First-principles data

| compound | system | theory | remark | result |
|---|---|---|---|---|
| Cl-terminated Si(100)-(2×1) (one Cl per dimer atom) | etch step Cl2(g) → Cl (on the site's neighbour Si) + Cl (on the site's own Si), with the surface's Si-Si parted (the first reaction of Cl2 near the Si-O back bond of (*O)(*Si)(*SiCl)SiCl; O inserted in one of its back bonds), supercell cross-section 1.18 nm² | r²SCAN+rVV10 | - | change in outward dipole moment per cell from the initial surface to the transition state -0.11 e Å; transition-state Hirshfeld charge of the reacting silicon atom 0.26 e; shift in the cell's outward dipole moment in the adsorbed-product state, referenced to the surface before the step 0.03 e Å |
| sinoite (Si2ON2) | Ru incorporated on the Si sublattice, growth conditions chosen to minimise the dopant's formation energy, chemical potentials of 0 eV (Ru) and -1.69 eV (Si) referenced to the elements | r²SCAN with HSE06 band edges | not converged with the cell's size; an unsure finite-size correction; not checked against measurements | defect formation energy at the valence band maximum (q = -3) 19.36 eV; defect formation energy at the valence band maximum (q = -4) 25.72 eV |
| gaseous RuCl2(CO)4 | name: tetracarbonyldichlororuthenium | ωB97M-V//ωB97X-D3(BJ) | - | RMS radius of the excess-electron orbital in the fragmented anion 1.8 Å |
| H_i in amorphous InGaZnO4 with a low mass density of 5.53 g/cm³ | 168-atom model no. 5 | HSE06 (relaxed in HSE06) | a learned potential made the glass; not checked against measurements; the RPA puts such levels lower in energy | charge transition level ε(+1/-1) below the CBM using the lowest-energy site of each charge state (-1 state restricted to the hydride) -0.64 eV; energy separation E_C − E_T for the +1/-1 transition between the lowest-energy sites of the two charge states -0.36 eV |